1. epsilon-I₄Te, (001) plane strained biaxially by +1.2%: HSE06+D3 (remark: doubtful: the step to a band edge, which was taken from another method's bands, may not hold here) calculated Eg^dir 2.600 eV
2. tetragonal In₃Rh (P4₂/mnm), (110) plane strained biaxially by +1.5%: DFT (r2SCAN) relative change in the (110) interplanar spacing -1.020 %
3. Co2AuSn4 (R-3m), at 5 GPa: DFT (PBEsol) density of states within about 0.2 eV of the Fermi energy 0.472 states/eV per atom
4. PdInF6 (P-1), -2.4% uniaxial strain along [100]: PBEsol+DMFT calculated VBM–CBM gap 1.4 eV
5. TaRuCu2 (Pmmn): SevenNet-l3i5 (machine-learned potential) volume 14 Å^3/atom
6. rhombohedral C₂O₆SrZn (R3̄): DD-r²SCANH calculated VBM–CBM gap 8.4 eV
7. tetragonal FeNb₃ (P4/mmm): r²SCAN+rVV10 density of states within about 0.2 eV of the Fermi energy 0.972 states/eV per atom, mean magnitude of the group velocity on the Fermi surface 4.389 10⁵ m/s, spin polarisation near the Fermi level -5.37 %, largest atomic spin magnetic moment 2.285 μB
8. rhombohedral As₂S₂Se (R3̄m), in the Sc₂S₂Se lattice: DFT (LDA) directional harmonic mean hole mass ⟨1/mh*⟩⁻¹ 0.217 m0
9. monoclinic CrHfN₆Zr₄ (C2/m): DFT (r2SCAN) magnetic moment per atom 0.1 Bohr magnetons per atom
10. YGa12 (Fm-3m): DFT (r2SCAN) density of states within about 0.4 eV of the Fermi energy 0.174 states/eV per atom, Voigt–Reuss–Hill shear modulus 25.00 GPa, E_VRH 65.80 GPa, C11 74.90 GPa, C12 51.98 GPa, C44 41.84 GPa
11. monoclinic IPbSbSe₂ (C2/m): hybrid DFT (HSE06) cell length a 14.51 angstrom, b-axis lattice constant 4.193 angstrom, c 10.94 angstrom, ρ_calc 6.129 g/cm³, mean nearest-neighbour (NN) spacing 2.851 angstrom, lattice parameter β (conventional cell) 92.66 °
12. monoclinic C₁₀H₂I₂O₂S₂ (P2₁/c), at p = 3 GPa: HSE12 calculated VBM–CBM gap 1.3 eV